{"compound": "gas-phase reaction [TaH5]2 → 2 TaH5", "method": "a collision-limit estimate on ωB97M(2)//PBE0-D3(BJ)", "remark": "not checked against measurements", "log10 of an upper bound on the high-pressure rate constant in s⁻¹ (200 °C)": -16.5, "log10 of an upper bound on the high-pressure rate constant in s⁻¹ (300 °C)": -10.4, "log10 of an upper bound on the high-pressure rate constant in s⁻¹ (400 °C)": -6.1}